cubic Co3NiSi8 (Pm-3m, no. 221), neutral cobalt monovacancy (V(Co)), vs. pure elements, 24 atoms/cell by SevenNet-l3i5 (machine-learned potential) → defect formation enthalpy ΔH_f 1.9 eV
trigonal HfZr2N3 (P-3m1, no. 164), neutral hafnium on the zirconium site (Hf(Zr)) (site 2 of 2), vs. pure elements, 36 atoms/cell by MACE-MPA-0 (machine-learned potential) → defect formation enthalpy ΔH_f -0.2 eV
Bi3SbTe6, neutral Te vacancy (site 1 of 6) in a sheet, 20-atom cell, from the pure elements by rSCAN (remark: doubtful: it includes the strain energy of another functional's geometry) → defect formation enthalpy ΔH_f 1.6 eV
trigonal In2YAlN4 (P3m1, no. 156), neutral aluminum monovacancy (V(Al)), +1.5% biaxial epitaxial strain on (0001) (ordered-phase indexing), 32-atom simulation cell, elemental phases as reference by PBE → defect formation enthalpy ΔH_f 6.9 eV
YSc4N5 (R-3m), neutral N interstitial, 30-atom cell, from the pure elements by vdW-DF2 (remark: doubtful: it includes the strain energy of another functional's geometry) → defect formation enthalpy ΔH_f 4.1 eV
molybdenum disulphide (MoS2), neutral molybdenum monovacancy (V(Mo)) in a sheet, 36-atom host supercell, Mo-rich regime by MACE-MPA-0 (machine-learned potential) → defect formation enthalpy ΔH_f 5.1 eV
monoclinic TaWMoS6 (Cm, no. 8), neutral tungsten on the sulfur site (W(S)) (site 5 of 6), vs. pure elements, 27 atoms/cell by optB88-vdW (remark: doubtful: it includes the strain energy of another functional's geometry) → defect formation enthalpy ΔH_f 5.1 eV
trigonal Ga2AlP3 (P3m1, no. 156), neutral phosphorus on the aluminum site (P(Al)) (site 2 of 2), vs. pure elements, 36 atoms/cell by MACE-MPA-0 (machine-learned potential) → defect formation enthalpy ΔH_f 2.5 eV
GaAl2Sb3 (P3m1), neutral Sb vacancy (next to 1 Al and 3 Ga), 24-atom cell, from the pure elements by LDA (remark: doubtful: it includes the strain energy of another functional's geometry) → defect formation enthalpy ΔH_f 3.2 eV
triclinic Al5PAs3Sb (P1, no. 1), neutral interstitial aluminum (Al(i)), vs. pure elements, 30 atoms/cell by PBEsol → defect formation enthalpy ΔH_f 2.6 eV
tetragonal Hf3ZrO8 (I-42m, no. 121), neutral interstitial oxygen (O(i)), vs. pure elements, 24 atoms/cell by MACE-MPA-0 (machine-learned potential) → defect formation enthalpy ΔH_f 2.2 eV
rhombohedral ZrTaC2 (R-3m, no. 166), neutral tantalum monovacancy (V(Ta)), vs. pure elements, 28 atoms/cell by MACE-MPA-0 (machine-learned potential) → defect formation enthalpy ΔH_f 6.2 eV
monoclinic Ge4Si (C2/m, no. 12), neutral silicon monovacancy (V(Si)), 30-atom host supercell, Si-rich regime by PBE → defect formation enthalpy ΔH_f 2.4 eV
PbCdTe2, neutral lead monovacancy (V(Pb)) in a sheet, vs. pure elements, 36 atoms/cell by PBE → defect formation enthalpy ΔH_f 0.5 eV
monoclinic GaAlSb2 (Pm, no. 6), neutral gallium monovacancy (V(Ga)) (site 1 of 3), vs. pure elements, 24 atoms/cell by LDA (remark: doubtful) → defect formation enthalpy ΔH_f 2.2 eV
rhombohedral In2NP (R3m, no. 160), neutral indium monovacancy (V(In)) (next to 3 N and 1 P), vs. pure elements, 28 atoms/cell by MACE-MPA-0 (machine-learned potential) → defect formation enthalpy ΔH_f 2.6 eV
tetragonal MgZnO2 (P-4m2, no. 115), neutral magnesium monovacancy (V(Mg)), vs. pure elements, 32 atoms/cell by LDA → defect formation enthalpy ΔH_f 8.9 eV
W6MoN7 (Cm), neutral N vacancy (site 4 of 7), 42-atom cell, from the pure elements by r2SCAN (remark: doubtful: it includes the strain energy of another functional's geometry) → defect formation enthalpy ΔH_f -0.2 eV
RuNiAgAl2 (I4mm), neutral Al-on-Ru antisite, 25-atom cell, from the pure elements by PET-OMat-S (machine-learned potential) → defect formation enthalpy ΔH_f -0.1 eV
orthorhombic ZrTiSi4 (Amm2, no. 38), neutral silicon monovacancy (V(Si)) (site 2 of 4), vs. pure elements, 30 atoms/cell by r2SCAN → defect formation enthalpy ΔH_f 0.8 eV
orthorhombic CoNi3Si8 (Cmmm, no. 65), neutral nickel monovacancy (V(Ni)) (site 1 of 2), vs. pure elements, 24 atoms/cell by PET-OMat-S (machine-learned potential) → defect formation enthalpy ΔH_f 2.6 eV
trigonal tin(IV) nitride (Sn3N4) (P31c, no. 159), neutral tin monovacancy (V(Sn)) (site 1 of 2), 28-atom host supercell, N-rich regime by LAK (remark: doubtful: it includes the strain energy of another functional's geometry) → defect formation enthalpy ΔH_f 8.6 eV
antimony triselenide (Sb2Se3), neutral antimony monovacancy (V(Sb)) (6-fold site) in a sheet, 30-atom host supercell, Se-rich regime by PBE → defect formation enthalpy ΔH_f 2.0 eV
Mo2STe3 (P3m1), neutral Te vacancy (site 2 of 3), 24-atom cell, from the pure elements by LDA (remark: doubtful: it includes the strain energy of another functional's geometry) → defect formation enthalpy ΔH_f 2.8 eV
Mo4S7Se (P3m1), neutral Mo vacancy (site 1 of 4), 48-atom cell, from the pure elements by PBE+D3(BJ) → defect formation enthalpy ΔH_f 6.9 eV
L10 NiFe (P4/mmm, no. 123), neutral nickel monovacancy (V(Ni)), 32-atom host supercell, Fe-rich regime by r2SCAN+rVV10 (remark: doubtful: it includes the strain energy of another functional's geometry) → defect formation enthalpy ΔH_f 2.0 eV
tetragonal Ga3As2P (I-4m2, no. 119), neutral arsenic on the phosphorus site (As(P)), vs. pure elements, 30 atoms/cell by LAK (remark: doubtful: it includes the strain energy of another functional's geometry) → defect formation enthalpy ΔH_f 0.3 eV
MnS (R-3m), neutral Mn vacancy, 28-atom cell, Mn-rich by r2SCAN+rVV10 (remark: doubtful: it includes the strain energy of another functional's geometry) → defect formation enthalpy ΔH_f 2.9 eV
trigonal Ga4Al2N3P3 (P3m1, no. 156), neutral phosphorus monovacancy (V(P)) (site 2 of 3), vs. pure elements, 36 atoms/cell by PBEsol → defect formation enthalpy ΔH_f 1.3 eV
SnSi7 (P-43m), neutral Si vacancy (next to 3 Si and 1 Sn), 32-atom cell, Si-rich by PET-OMat-S (machine-learned potential) → defect formation enthalpy ΔH_f 2.3 eV
tetragonal Ba2ZrSnO6 (P4/mmm, no. 123), neutral interstitial barium (Ba(i)), vs. pure elements, 30 atoms/cell by SevenNet-l3i5 (machine-learned potential) → defect formation enthalpy ΔH_f 8.6 eV
monoclinic CdZn4S5 (Cm, no. 8), neutral sulfur monovacancy (V(S)) (site 2 of 5), vs. pure elements, 30 atoms/cell by MACE-MPA-0+D3(BJ) (machine-learned potential) → defect formation enthalpy ΔH_f 4.0 eV